Calculations on CdAu2SiTe4 (space group I222, #23) with r²SCAN+rVV10 yield a density of 7.29 g/cm^3 and a cohesive energy (E_coh) of 3.12 eV atom⁻¹. With r²SCAN+rVV10, we obtain for YMn2O5(OH) (space group P21) a density of 4.85 g/cm^3 and a cohesive energy (E_coh) of 5.50 eV atom⁻¹.